1. Ag2 Mg1 Se2 Sn1 Te2 (Fmm2, orthorhombic): HSE volume 31 Å³ per atom
2. Ag5 Mg1 Y4 (P4/mmm, tetragonal), neutral Ag self-interstitial, vs. pure elements, 40 atoms/cell: GGA-PBEsol (remark: doubtful) formation energy E_f 1.7 eV
3. Cu2HgSnS2Te2 (C2): r²SCAN a 12.99 Å, b-axis lattice constant 5.903 Å, length of lattice vector c 5.923 Å
4. Au6 Ba1 Ge1 (R-3m, rhombohedral): TM calculated energy gap 0.0 eV